Calculated properties

DFT (LDA) gives L12 PdCu3 a density of states N(E) averaged over approximately EF ± 0.2 eV of 0.364 states/eV per atom.
DFT (PBE) predicts that NiFe (Pm-3m) has a magnetization M of 1.8 μB per atom. In experiments on Fe0.5Ni0.5 (alloy, Fm-3m), the saturation moment per atom is 1.56 μB (single crystal, 300 K, disordered, volume magnetization).
PET-OMat-S (machine-learned potential) gives CsCl-type CuZr (+3% biaxial strain in the (111) plane) a lowest zone-center optical phonon frequency (negative if imaginary) of 130.9 cm-1.
PET-OMat-S (machine-learned potential) gives TiTaHfAl9 (Fmm2, no. 42) (remark: without LO-TO splitting) a maximum zone-center phonon frequency (no LO-TO splitting) of 356 cm-1.
DFT (r2SCAN) predicts that Mo2F5 (C2/c, no. 15) (remark: not the ground state; doubtful: it includes the strain energy of another functional's geometry) has a formation energy per atom of -2.2 eV atom⁻¹.
MACE-MPA-0 (machine-learned potential) predicts that Ti2CN (Pmmn, no. 59) (+1.6% uniaxial strain along [100]) has a strain energy per atom of 3.804 meV atom⁻¹ and a σ (uniaxial, tension positive) of 7.710 GPa.
DFT (PBE) gives ZrSnHf2Si2O12 (C2) (-3% uniaxial strain along [010]) an electron band mass of 0.90 m_0.
DFT (r2SCAN) predicts that TiSnS3Se (P3m1, no. 156) has a density of states N(E) averaged over approximately EF ± 0.4 eV of 0.374 states/eV per atom.